Calculated properties

* CoCp(CO)2 adsorbed on bare AlN(10-10), coverage 1.08 per nm², intact: r2SCAN+rVV10 shortest Co(adsorbate)-Al(surface) bond length 2.73 Å, shortest O(adsorbate)-Al(surface) bond length 1.90 Å, shortest C(adsorbate)-N(surface) bond length 1.37 Å, maximum adsorption-induced Co–C bond length change 0.185 Å, maximum adsorption-induced C–O bond length change 0.153 Å, largest Δd(C-C) on adsorption 0.022 Å